Computed values

GeSb2Te4, neutral vacancy on the Te sublattice (VTe) (next to 6 Sb) in a sheet, calculated in a cell of 28 atoms | r²SCAN | calculated energy gap between occupied and unoccupied states: 0.000 eV
TaW (Cmm2) | PET-MAD-S 1.6 (machine-learned potential) | formation energy per atom: -0.04 eV atom⁻¹
SiO2 (C2221), (110) surface, 4.3 Å film | GLLB-SC | calculated energy band gap: 10.19 eV; vs experiment: bulk SiO2 (quartz, P3121): band gap 9.0 eV (approximate)
GeSiN2O (P21) | PBEsol | formation energy per atom: -1.14 eV atom⁻¹
fluorite CdF2 (Fm-3m) | r²SCAN | length of lattice vector a: 5.404 Å | volumetric mass density: 6.332 g/cc | average nearest-neighbor distance: 2.340 Å | shortest interatomic contact: 2.340 Å; vs experiment: a = 5.4 Å (fluorite, 298 K), density 6.351 g/cm³ (CaF2 type, powder, 303 K, X-ray diffraction)
R8 Ge (R-3), neutral C at an interstitial site (C_{i}), calculated in a cell of 32 atoms | r²SCAN | DOS near E_F (about ±0.4 eV): 0.157 states/eV per atom
CoCuSi4 (R-3m), (11-20)-oriented surface, 7.8-Å-thick slab | PBE (remark: doubtful) | DOS near E_F (about ±0.2 eV): 0.330 states/eV per atom
HfZrTi2O8 (P2) | PBE | volumetric mass density: 5.238 g/cc | average nearest-neighbor distance: 1.963 Å | length of lattice vector a: 5.511 Å | unit-cell parameter b: 5.524 Å | length of lattice vector c: 5.818 Å | angle between the a and c axes of the conventional cell: 118.0 °
KMo2AgC2 (P-6m2), (11-20)-oriented surface, 7.8-Å-thick slab | PET-OMat-S (machine-learned potential) | surface energy σ: 0.99 J/m2
HfTiS4 (P-3m1) | PBE+D3(BJ) | length of lattice vector a: 3.493 Å | length of lattice vector c: 11.27 Å
Al2SbAs (P-4m2) | PBE+D3(BJ) | calculated widest gap in the density of states around E_F: 0.696 eV | calculated energy gap between occupied and unoccupied states: 0.696 eV
Sb2SeTe2 (R3m), sheet, 2 monolayers | PBE+D3(BJ) (remark: doubtful) | E_vac − E_CBM: 4.07 eV
InGaSc2O6 (Cm) | LDA | effective mass of electrons: 0.48 m₀
Li2TaNbO6 (R3), Mo-for-Ta substitution (MoTa), site fraction 1/4 | PBEsol | length of lattice vector a: 5.128 Å | length of lattice vector c: 13.76 Å | mean dopant-site bond length (CN = 6): 1.955 Å | change in cell volume per atom: -0.405 %
NbW3Ti2C6 (C2/m), (010)-oriented surface, 13.8-Å-thick slab | PBEsol | DOS near E_F (about ±0.2 eV): 0.413 states/eV per atom
CoFe (Pm-3m) | PBE | DOS near E_F (about ±0.2 eV): 0.816 states/eV per atom | ⟨v_F⟩: 3.647 10⁵ m/s | spin polarization near the Fermi level: -68.16 % | max. atomic spin moment m_s: 2.628 μ_B; vs experiment: ordered moment 3.05 μB (ordered CsCl type, for Fe, approximate)